DFT results

Crystal & Symmetry & System & Method & Remark & Result & observed \\
\hline
CrMoCN & #187 & (11-20) slab, 4.2 Å film & GGA-PBE & doubtful & average DOS within approximately ±0.2 eV of the Fermi level 0.798 states/eV per atom & - \\
In2Al5AsSb4P2 & #8 & - & GGA-PBEsol & - & direction-averaged hole mass m_h (harmonic mean) 0.270 m_e; formation energy referenced to the P1 phases of In2Al5AsSb6 and In2Al5AsP6 35.16 meV/atom & - \\
beta-InSe & - & nanosheet, 1 layer & PBE+D3(BJ) & - & ionization energy 5.99 eV & - \\
orthorhombic MgGeN2 & #33 & (100) slab, 13.7 Å film & GGA-PBEsol & - & surface energy 1.76 J m-2 & - \\
SnSi4C3Ge2 & #156 & neutral v_Ge (3-fold site), 30-atom cell, from the pure elements & PET-OMat-S (machine-learned potential) & - & ΔE_f -0.52 eV & - \\
Ba3CaZr4O12 & #111 & - & SevenNet-l3i5+D3(BJ) (machine-learned potential) & - & formation enthalpy -3.29 eV per atom & - \\
WMoGeSi3 & Cm & - & rVV10 & doubtful: it includes the strain energy of another functional's geometry & formation enthalpy -0.15 eV per atom & - \\
Pb2Bi2Te5 & #164 & Ga_Pb, 12.5% Ga & r²SCAN+rVV10 & - & calculated E_gap (HOMO-LUMO) 0.000 eV & - \\
Hf3Si3N8 & #146 & C_N (next to 3 Si), 1 in 16 & GGA-PBE & - & unit cell dimension a 9.327 angstrom; cell length c 6.683 angstrom; average bond length at the dopant site (3 nearest neighbors) 1.909 angstrom; relative change in volume per atom 1.225 % & - \\
ZrSn3Se8 & P-3m1 & - & HSE & - & calculated energy gap 0.79 eV & - \\
GaAl2As3 & Imm2 & (100) surface, 10.2 Å film & LDA & doubtful: it includes the strain energy of another functional's geometry & surface energy 0.90 J m-2 & - \\
NiCuAl3 & #156 & Ag_Ni, 1 in 6 & GGA-PBE & - & unit cell dimension a 4.143 angstrom; cell length c 4.957 angstrom; average bond length at the dopant site (11 nearest neighbors) 2.679 angstrom; relative change in volume per atom 2.386 % & - \\
Ta3Se3S & Cm & - & MACE-MPA-0 (machine-learned potential) & - & bulk modulus B_0 108 GPa & - \\
Ge2SSe & #11 & nanosheet, 1 layer & vdW-DF-cx & - & formation enthalpy -0.20 eV per atom & - \\
Pb3Sn2SSe4 & #160 & (11-20) slab, 6.4 Å film & GGA-PBEsol & - & ionization energy 4.34 eV & - \\
Ta3CN2 & Amm2 & (010) surface, 4.6 Å film & rev-vdW-DF2 & doubtful: it includes the strain energy of another functional's geometry & surface energy 3.68 J m-2 & - \\
TaNb2Ge6 & #21 & - & GGA-PBEsol & - & D_calc 9.347 g/cm^3; average distance from each atom to its closest neighbor 2.656 angstrom; unit cell dimension a 4.939 angstrom; b 8.555 angstrom; cell length c 6.748 angstrom; average distance from Ta to its 10 nearest neighbors 2.781 angstrom & - \\
CdHgS2 & #160 & (11-20) slab, 8.3 Å film & PET-OMat-S (machine-learned potential) & - & surface energy 0.25 J m-2 & - \\
anti-NiAs-type NbN & - & (10-10) slab, 5.0 Å film & WC & - & work function φ 4.07 eV & NbN (phase not stated): work function = 3.92 eV \\
Hf2SSe3 & #6 & nanosheet, 1 layer & r²SCAN+rVV10 & doubtful: it includes the strain energy of another functional's geometry & formation enthalpy -1.57 eV per atom & - \\
Hg5SeTe4 & #8 & (010) slab, 6.8 Å film & GGA-PBEsol & - & ionization energy 4.96 eV & - \\
orthorhombic perovskite NaMgF3 & - & (001) slab, 8.0 Å film & r²SCAN & - & surface energy 0.78 J m-2 & - \\
Fe3Ge2 & #187 & Al_Fe (next to 6 Fe and 5 Ge), 5.56% Al & GGA-PBEsol & - & average DOS within approximately ±0.4 eV of the Fermi level 0.806 states/eV per atom; spin polarization around the Fermi energy -32.72 %; total spin magnetic moment of the cell 27.79 Bohr magnetons; largest on-site spin moment 2.022 Bohr magnetons & - \\
Ni3Sn & #59 & (100) slab, 6.3 Å film & r²SCAN & - & work function φ 4.80 eV & - \\